We ran WC on VCr3Ru4 (Im-3m) and found that its calculated band gap Eg is 0.00 eV. When Ga3Hg3TeSe2I3 (P31m, trigonal) is calculated with r2SCAN+D3(BJ), the calculated band gap Eg is 1.12 eV. When L10 AuCu (P4/mmm) (-2.4% uniaxial strain along [001], other dimensions held) is calculated with HSE, the calculated band gap Eg is 0.00 eV. When HgCuAgGeS4 (I-4, tetragonal) is calculated with HSE, the calculated band gap Eg is 1.12 eV.